Calculated properties

At the LDA level, Li8SnGeO8 in Amm2 (remark: doubtful: it includes the strain energy of another functional's geometry) shows an energy of mixing ΔE_mix (reference states: Li₄GeO₄ and Li₄SnO₄, both in space group Cmcm) of 3.470 meV/atom.